First-principles data

InGaZnO4 (P2/m), W_In–v_Ga pair, cation-ordered structure, In site coordinated by 6 O, average distance 2.19 Å, total magnetic moment 0 μB for q = 0 and 1 μB for q = -1, metastable configuration for q = 0 by r²SCAN (remark: the same atoms are lower as another defect; one charge would lose its carrier to a band; from an extrapolated curve; such values missed their lab check) -> ΔE_rel at q = -1, initial geometry q = 0 0.90 eV, dimensionless Huang–Rhys coupling constant S for the defect relaxing in charge state -1 from its charge 0 geometry 38
adsorbed 2-atom Au cluster on hydroxylated monoclinic-phase HfO2(-111) carrying 2.3 terminal and 2.3 bridging OH per nm², minimum-energy configuration found, non-reacted with the surface by r²SCAN+rVV10 (remark: this method missed its lab check) -> cluster binding energy per atom vs. separated adatoms on the surface (positive = bound) 1.25 eV, E_detach (one atom to an isolated adatom) 2.50 eV, formation energy per atom with respect to bulk metal 1.29 eV, per-atom atomization energy of the supported cluster, to free atoms and the bare surface 2.53 eV
Sn at the Rh/β-Si3N4 coincidence phase boundary, (111) plane of Rh against (0001) plane of β-Si3N4, most compressed Rh site, solute density 1/1.56 nm⁻², coincidence cell 25:3, twist 30°, ε(Si3N4) = 2%, 2% by r²SCAN (remark: not checked against measurements; an idealized interface, with no sites tried inside the Si3N4) -> solute segregation energy, referenced to a substitutional site in bulk Rh (negative values favour segregation) 0.43 eV
W(CO)6 (g) + 6 O3 (g) = W (s) + 6 CO2 (g) + 6 O2 (g) by ωB97M-V with measured sublimation enthalpies (remark: this method missed its lab check) -> ΔH(298 K) of reaction -26.44 eV
O-site N near the a-HfO2/a-InGa3Zn2O8 interface, 0.1 Å from interface 1 in a-InGa3Zn2O8, coordinated by 2 Hf and 1 In by HSE06 (remark: one site in one model) -> M_tot (spin) for charge state +5 0.00 μ_B, d_min of the N atom (bond to O, q = +5) 1.207 angstrom, partial charge of the nitrogen atom from intrinsic atomic orbitals, charge state +5 0.34 e
regular Si-Si bond with an added F atom near the SiO2/Si0.75Ge0.25(001) interface, Si0.75Ge0.25 strained to Si, 1.5 Å deep in Si0.75Ge0.25, measured from interface 1 by HISS (remark: one site in one model; the passivant doesn't stay bonded at the defect; the defect moves or rebonds away from this site; its depth differs with its charge; not checked against measurements) -> passivation energy ΔE_pass w.r.t. molecular F2 at EF − E_VBM = Eg/2 in Si0.75Ge0.25 (< 0 if exothermic) -3.85 eV, passivation energy E_pass (HF in, 1/2 H2 out, negative = exothermic) at midgap Fermi level of Si0.75Ge0.25 -0.81 eV
Sb at an Zr site in a-ZrB2, arithmetic mean over sites by RPBE on r²SCAN geometries (remark: not checked against measurements; a learned potential made the glass; sites were chosen for an easy hop of the host's atom) -> migration barrier into a neighboring Zr vacancy 0.97 eV
one C atom on free-standing single-layer 1H-WS2 with an opposite-face S divacancy of minimal separation, TS geometry for crossing the membrane by r²SCAN+rVV10 (remark: bonds of the sheet break open) -> net spin magnetic moment μs 0.00 μ_B
TiCl4 adsorbed on Si/Ti-terminated Ti5Si3(0001) by rev-vdW-DF2 (remark: the program warned about an electronic state) -> minimum adsorbate–surface Ti–Si distance 2.56 angstrom, nearest-neighbor distance from adsorbate Ti to surface Ti 3.31 angstrom, minimum adsorbate–surface Cl–Ti distance 2.39 angstrom, maximum Ti–Cl bond distance in the adsorbate 2.41 angstrom
4H-SiC (P63mc), S_Si, polytype 4H, total charge Q = 0, local symmetry Cs by r²SCAN -> ⟨d(S–C)⟩ over 3 C neighbors of the defect S 1.811 angstrom, total magnetic moment (spin contribution) 0 μ_B
SiBr2Cl2 adsorbed on Si-terminated ZrSi2(021) (axes c < a < b) by rev-vdW-DF2 (remark: this method missed its lab check) -> adsorption energy E_ads (negative = bound) -0.45 eV, ΔE_form (ref. HCl(g), SiH4(g), HBr(g), H2(g)) -3.52 eV
Si-site Zn near the a-SiO2/a-InGaZnO4 interface, d = 2.1 Å from interface 2 into a-SiO2, local coordination 4 × O by HSE06 (remark: one site in one model; a metastable level; includes a wider rearrangement of the stack; not converged with the cell's size; this method missed its lab check; includes rebonding) -> vertical transition level relative to the a-InGaZnO4 valence band maximum, q = -1 → -2 3.66 eV, ionic relaxation energy in charge state -2 after a vertical transition from charge state -1 1.83 eV, vertical transition level relative to the a-InGaZnO4 valence band maximum, q = -2 → -1 0.41 eV, ionic relaxation energy in charge state -1 after a vertical transition from charge state -2 1.42 eV, mass-weighted distortion ΔQ (-1/-2) 11.2 amu^½ Å
hexafluoroacetylacetone (enol) adsorbed on Si(111), with one Cl on each top Si atom, coverage 0.87 per nm², intact by r²SCAN+rVV10 -> shortest adsorbate-surface O(ads)···Cl(surf) contact (non-bonded) 3.24 angstrom
Rh(CH2CHCH2)3* on Rh(111) by r²SCAN+rVV10//rev-vdW-DF2 (remark: the same calculation in rev-vdW-DF2 missed its lab check; the slab's lower magnetic state isn't used) -> adsorption energy E_ads (negative = bound) -2.25 eV
H/Ge(110) at a coverage of one H on every top-layer Ge atom, etch step (*Ge)(*GeH)GeCl2 + HCl(g) → (*Ge)GeCl3 + *GeH2 (HCl breaking the Ge-Ge chain bond; once the site has reacted with 1 HCl), 1.36 nm² supercell by HSE06-D3(BJ)//r²SCAN+rVV10 (remark: not checked against measurements; other bonds change too) -> reaction energy from separated reactants to product 0.21 eV
α-Al2O3 (R-3c), Ir on Al's site, charge +3, spin 3/2, about C3 symmetry, nucleus: O with 4 Al at 1.83 to 2.03 Å, 3.48 Å from the atom with the most spin, mean of 3 alike by HSE06 -> isotropic ¹⁷O HFCC -1.18 MHz, anisotropic part b of the ¹⁷O hyperfine interaction (A∥ = a_iso + 2b) -1.03 MHz, ¹⁷O quadrupole coupling constant 2.49 MHz, nuclear quadrupole coupling asymmetry η 0.55, Voronoi spin population of the atom 0.016 electrons, integrated s spin density inside the atomic PAW sphere 0.001 electrons
MoN (Pnma), Fe migration by the vacancy mechanism, on Mo's site, paired with a vacancy of Mo, axes b < c < a by RPBE on r²SCAN geometries (remark: the same calculation in r2SCAN missed its lab check; the perfect host can distort, which makes this less sure) -> Q at fixed vacancy concentration 2.14 eV
the reaction Cu(P(CH3)3)(Cp)* → Cu(Cp)* + P(CH3)3* on Al/Cu-terminated θ-CuAl2(101) by RPBE//rev-vdW-DF2 (remark: this method puts whole depositions too far uphill; a bond is so stretched that an adsorbate may be little more than its pieces) -> energy of reaction with all species adsorbed separately -0.57 eV
Mg-Hf co-doped h-BN-like AlN (16.7% Mg, 16.7% Hf of cation sites), constrained to be planar, epitaxially strained to the (0001) plane of the wurtzite phase at -1% biaxial strain, single Al32Mg8Hf8N48 SQS by r²SCAN (remark: not checked against measurements) -> lattice parameter a 3.207 angstrom, unit-cell edge c 4.587 angstrom
amorphous In-Ga-O with In:Ga = 1:2, In atom (bonded to 6 O; 3.34 Å from the defect) at an O vacancy (charge +2; the missing O was bonded to 1 In and 2 Ga; nearest metals Ga at 2.1 Å, Ga at 2.2 Å, In at 2.9 Å, In at 3.3 Å and Ga at 3.4 Å) by HSE06 on r²SCAN geometries (remark: such values missed their lab check, which had only other elements; a learned potential made the glass) -> ¹¹⁵In quadrupole coupling C_Q (eQV_zz/h) -301 MHz
first intermediate in the aqueous cleavage of the Ge-O bond of Ge(OH)3-OSiH3 (a cluster model of SiGe's oxide) by H3PO4, 1 further explicit water, etchant at 1 mol/L, associative path; at this point: adduct by ωB97M-V/SMD//B3LYP-D4 -> WBI of the Ge–O bond to the leaving group 0.63, partial charge on the central Ge from IAO population analysis 1.75 e, IAO atomic charge on the departing O atom -1.01 e
H_i in a-In-Sb-O (In:Sb = 5:1), site-averaged, Fermi level at the conduction band minimum (n-type limit), ½H2 reference by HISS (remark: a learned potential made the glass; not checked against measurements; some of its traps are shallow in r2SCAN, and may ionise in a larger cell) -> defect formation energy, q = -1 0.27 eV
chlorine incorporated in place of oxygen in an amorphous In-Zn-O network (In-to-Zn ratio of 2 to 1), on an O site originally bonded to Zn (1.87 Å), In (2.04 Å), Zn (2.05 Å) by DD-PBE0 (remark: a learned potential made the glass; not checked against measurements; one site in one model; one of its charges may have a lower form; includes a lasting rearrangement of the glass) -> charge-state transition level (+/−) under the CBM -0.69 eV
amorphous Ga-Zn-O with Ga:Zn = 1:1, Ga atom (bonded to 4 O; 3.62 Å from the defect) at an O vacancy (charge +2; the missing O was bonded to 2 Ga and 1 Zn; nearest metals Ga at 2.7 Å, Ga at 3.2 Å, Ga at 3.3 Å, Zn at 3.4 Å and Ga at 3.5 Å) by r²SCAN (remark: such values missed their lab check; a learned potential made the glass; includes a lasting rearrangement of the glass) -> ⁷¹Ga quadrupole coupling constant (C_Q) -19.2 MHz, asymmetry parameter of the nuclear quadrupole interaction 0.89